Computed values

With r²SCAN+D4, we obtain for cubic LiPF6 (lithium hexafluorophosphate) (Fm-3m) a calculated minimum direct band gap of 8.915 eV.
With HSE06, we obtain for the (101) surface of tetragonal K2OsO2Cl4 (I4/mmm) (t_film = 5.4 Å) a calculated minimum direct band gap of 3.375 eV.
Calculations on tetragonal Cd2ZnSeTe2 (I-4m2) with HSEsol yield a calculated minimum direct band gap of 1.367 eV.
Calculations on the (010) surface of monoclinic ScInZnSe3 (P2_1/m) (t_film = 5.8 Å) with HSE06 yield a calculated minimum direct band gap of 2.010 eV.
With HSE06+D3, we obtain for a sheet of HfSnS4 (Pmc21) (1 layer) a calculated minimum direct band gap of 1.982 eV.
Calculations on tetragonal Na3SbS4 (P-421c) with TM yield a calculated minimum direct band gap of 2.302 eV.
With HSE06, we obtain for the (010) surface of triclinic CsInBr3 (P-1) (t_film = 15.0 Å) a calculated minimum direct band gap of 3.763 eV.
With HSE06, we obtain for monoclinic In3Al2P3Sb2 (Cm) a calculated minimum direct band gap of 1.186 eV.
Calculations on the (001) surface of orthorhombic RbAu2AsS4 (I222) (t_film = 8.6 Å) with GAM yield a calculated minimum direct band gap of 2.079 eV.
Calculations on the (010) surface of monoclinic Cd2Zn3S5 (Cm) (t_film = 5.8 Å) with HSE06 yield a calculated minimum direct band gap of 3.132 eV.
With HSE06@PBE, we obtain for the (100) surface of Ga5P3As2 (C2) (17.5 Å film) a calculated minimum direct band gap of 1.752 eV. As measured, GaP0.6As0.4 (alloy, F-43m) has a smallest direct gap of 2.16 eV (polycrystal, 1e+17 carriers per cm³, 300 K, electroreflectance).
Calculations on the (100) surface of orthorhombic MgCdS2 (Pna2_1) (t_film = 10.6 Å) with HSE06 yield a calculated minimum direct band gap of 3.315 eV.
With HSE06, we obtain for the (110) surface of orthorhombic SnGe3 (Imm2) (H-capped slab of thickness 11.9 Å) a calculated minimum direct band gap of 1.067 eV.
Calculations on orthorhombic Mg2ZnS2Se (Cmc2_1) with r2SCAN yield a calculated minimum direct band gap of 3.379 eV.
Calculations on BaPdO3 (C2/m) with r2SCAN yield a calculated minimum direct band gap of 2.046 eV.
Calculations on the (010) surface of monoclinic BaN3Cl (P2_1/m) (t_film = 6.7 Å) with HISS yield a calculated minimum direct band gap of 5.826 eV.